Calculated properties

According to DFT-r2SCAN, monoclinic strontium monoaluminate (SrAl2O4) [C2, No. 5] has an average Bader charge of Sr of 1.67 e, an average Bader charge of Al of 2.56 e and an average Bader charge of O of -1.70 e.

According to DFT-r2SCAN, tetragonal Sr2InAl7 [P-4m2, No. 115] has an average Bader charge of Sr of 1.35 e, an average Bader charge of In of -0.94 e and an average Bader charge of Al of -0.25 e.

At the DFT-r2SCAN level, tetragonal Rh3Ir2Pt [P4/mmm, No. 123] shows an average Bader charge of Rh of 0.13 e, an average Bader charge of Ir of -0.08 e and an average Bader charge of Pt of -0.24 e.

According to DFT-r2SCAN, rhombohedral Ba2PdAuAl6 [R-3m, No. 166] has an average Bader charge of Ba of 1.20 e, an average Bader charge of Pd of -3.71 e, an average Bader charge of Au of -2.73 e and an average Bader charge of Al of 0.68 e.

According to r²SCAN+rVV10, monoclinic C12H2F8N2 [P21/c, No. 14] has an average Bader charge of C of 0.50 e, an average Bader charge of H of 0.16 e, an average Bader charge of N of -0.47 e and an average Bader charge of F of -0.67 e.

According to r²SCAN+U, triclinic NiGaO3 [P-1, No. 2] has an average Bader charge of Ni of 1.48 e, an average Bader charge of Ga of 1.99 e and an average Bader charge of O of -1.16 e.

According to DFT-r2SCAN, orthorhombic V2Co3Ru [Cmmm, No. 65] has an average Bader charge of V of 0.98 e, an average Bader charge of Co of -0.43 e and an average Bader charge of Ru of -0.67 e.

At the DFT-r2SCAN level, CdB5O7F3 [Cmc21] shows an average Bader charge of Cd of 1.55 e, an average Bader charge of B of 2.45 e, an average Bader charge of O of -1.61 e and an average Bader charge of F of -0.85 e.

According to r²SCAN+rVV10, monoclinic KNaCe2Se4 [P2/m, No. 10] has an average Bader charge of K of 0.79 e, an average Bader charge of Na of 0.87 e, an average Bader charge of Ce of 1.81 e and an average Bader charge of Se of -1.32 e.

According to r²SCAN+U, monoclinic Sr3NbV2O9 [P2, No. 3] has an average Bader charge of Sr of 1.63 e, an average Bader charge of Nb of 2.80 e, an average Bader charge of V of 2.10 e and an average Bader charge of O of -1.32 e.

At the DFT-r2SCAN level, rhombohedral Sc8C4O [R-3m, No. 166] shows an average Bader charge of Sc of 1.55 e, an average Bader charge of C of -2.24 e and an average Bader charge of O of -1.54 e.

At the r²SCAN+U level, orthorhombic sodium trifluoromanganate (NaMnF3) [Pnma, No. 62] shows an average Bader charge of Na of 0.91 e, an average Bader charge of Mn of 1.64 e and an average Bader charge of F of -0.85 e.